Calculated properties

Q: What does RPBE//rev-vdW-DF2 give for the reaction Ti(CH3)Cl3(g) + 21/4 SiH3Cl(g) → TiSi2(s) + SiCl3CH3(g) + 3/4 SiHCl3(g) + 3/2 SiCl2(g) + 15/2 H2(g) (remark: this method missed its lab check, putting depositions too far uphill)?
A: The electronic reaction energy is 1.15 eV, the reaction free energy with each gas at 1 bar (200 °C) is -1.19 eV, the reaction free energy with each gas at 1 bar (300 °C) is -1.62 eV and the reaction free energy with each gas at 1 bar (400 °C) is -2.06 eV.

Task: estimate the HSE06 on r2SCAN geometries result for a Ga atom (bonded to 4 O; 3.32 Å from the defect) at interstitial H (charge -1; as a hydroxyl; nearest metals In at 2.5 Å, In at 2.5 Å, In at 2.8 Å, Zn at 2.8 Å and In at 3.0 Å) in amorphous InGaZnO4 generated with a cooling rate of 270 K/ps (remark: such values missed their lab check; a learned potential made the glass; metals trap two of the electrons, and in HSE06 such forms are almost never as stable as charge +1).
Answer: quadrupole coupling C_Q of ⁷¹Ga 12.7 MHz

Q: What does HSE06 ΔSCF on r2SCAN geometries give for an O atom (of a hydroxyl; neighbours In at 2.14 Å (which has 5 O), In at 2.20 Å (6 O), In at 2.60 Å (5 O); H at 1.000 Å; 1.0 Å from the defect) at an O vacancy holding two H (charge +2; as one H on metal and a hydroxyl; the missing O was bonded to 3 In and 1 Zn; nearest metals In at 2.1 Å, In at 2.1 Å, In at 2.6 Å, Zn at 2.7 Å and In at 3.6 Å) in amorphous In-Ga-Zn oxide (In:Ga:Zn = 5:1:3) (remark: a learned potential made the glass; includes a lasting rearrangement of the glass; without the cell's charged background, about 0.2 eV higher per unit of positive charge)?
A: The core-level O 1s binding-energy shift (relative to its element's mean in the defect-free film) is 0.98 eV.

Task: estimate the binary-encounter-Bethe (BEB) theory on Hartree-Fock orbitals with an ωB97M-V threshold result for gaseous SbH2Br (name: bromodihydridoantimony) (remark: not checked against measurements).
Answer: total electron-impact ionization cross section at 70 eV 9.38 Å², total electron-impact ionization cross section at 100 eV 8.61 Å², total electron-impact ionization cross section at 200 eV 6.27 Å², total electron-impact ionization cross section at 500 eV 3.44 Å² and total electron-impact ionization cross section at 1000 eV 2.03 Å²

Q: What does r2SCAN ΔSCF give for an O atom (neighbours In at 2.05 Å (which has 5 O), In at 2.07 Å (5 O), In at 2.14 Å (4 O); 2.44 Å from the defect) at an O vacancy (charge 0; the missing O was bonded to 4 In; nearest metals In at 1.6 Å, In at 2.0 Å, In at 2.2 Å, In at 2.6 Å and Ga at 3.7 Å) in amorphous indium gallium zinc oxide with an atomic ratio of In:Ga:Zn = 4:1:1 (remark: not checked against measurements; a learned potential made the glass; it may ionize in a larger cell)?
A: The core-level O 1s binding-energy shift (relative to its element's mean in the defect-free film) is -0.32 eV.

Q: What does binary-encounter-Bethe (BEB) theory on Hartree-Fock orbitals with an ωB97M-V threshold give for gaseous GeF4(NCMe) (name: (acetonitrile)tetrafluorogermanium) (remark: not checked against measurements)?
A: The total electron-impact ionization cross section at 200 eV is 10.2 Å², the total electron-impact ionization cross section at 500 eV is 6.54 Å² and the total electron-impact ionization cross section at 1000 eV is 4.13 Å².

Task: estimate the HSE06 on r2SCAN+rVV10 geometries result for rutile TiO2 with 2 Al for Ti and 1 O vacancy in 8 formula units (lowest arrangement found, (100) film clamped to the lattice of RuO2, space group P1) (remark: not checked against measurements; functionals give different space groups).
Answer: calculated band gap 3.81 eV

Q: What does DFT-r2SCAN give for Na-Al co-doped h-BN-like ZnO (16.7% Na, 16.7% Al of cation sites), constrained to be planar (stress-free, one quasi-random Zn32Na8Al8O48 cell) (remark: not checked against measurements)?
A: The lattice constant a is 3.465 Å and the lattice constant c is 4.343 Å.

Task: estimate the rev-vdW-DF2 result for Bi substituting for W in free-standing monolayer 2H-WS2 (remark: such values missed their lab check).
Answer: transition level above valence band (-1/-2) 2.24 eV, transition level below conduction band (-1/-2) -0.38 eV and transition level relative to the vacuum level (-1/-2) -3.69 eV

Q: What does HSE06//r2SCAN+rVV10 give for α-cristobalite SiO2(101) (initially 4.9 F/nm²) after 3.7 (O → 2 F) exchanges per nm² (1.63 nm² cell)?
A: The shift of the vacuum level from the unmodified surface (against the potential deep in the slab) is 0.13 eV.

Task: estimate the TASK result for V_O with 2 added H near the a-HfO2/a-InGa3Zn2O8 interface (2.5 Å into the amorphous InGa3Zn2O8 from interface 1) (remark: one site in one model; shallow levels aren't counted; the passivant doesn't stay bonded at the defect; includes a wider rearrangement of the stack).
Answer: stable charge with the Fermi level at the VBM of amorphous InGa3Zn2O8 4 e and stable charge with the Fermi level at the CBM of amorphous InGa3Zn2O8 2 e

Task: estimate the harmonic transition-state theory on r2SCAN+rVV10//rev-vdW-DF2 result for Mo(OH)Cl4* → MoOCl4* + H* on the Si-terminated Mo3Si(110) surface (remark: the same calculation in rev-vdW-DF2 missed its lab check on barriers).
Answer: log10 of the forward rate constant in s⁻¹ (200 °C) 1.3, log10 of the forward rate constant in s⁻¹ (300 °C) 3.3, log10 of the forward rate constant in s⁻¹ (400 °C) 4.7 and log10 of the backward rate constant in s⁻¹ (300 °C, per site at unit coverages) 4.7